Task: estimate the r2SCAN+rVV10 result for Cs2TeO3 [P321].
Answer: formation energy per atom -1.67 eV per atom

Task: estimate the r2SCAN result for NaCrSnS4 (sodium chromium tin sulfide) [Pm].
Answer: electron effective mass for density of states calculations 0.76 m_e, m*_e along the lightest axis 0.41 m_e, heaviest principal electron mass 1.99 m_e, energy separation to the next conduction band at the CBM 0.95 eV, hole DOS mass 2.55 m_e and effective hole mass m_h* along the direction of smallest mass 0.42 m_e